With HSE06 defect energies with PBEsol corrections, we obtain for 10^18.5 cm⁻³ Na-doped Cu₂O from growth at 1000 °C and anion share 1 an acceptor energy level of 0.145 eV.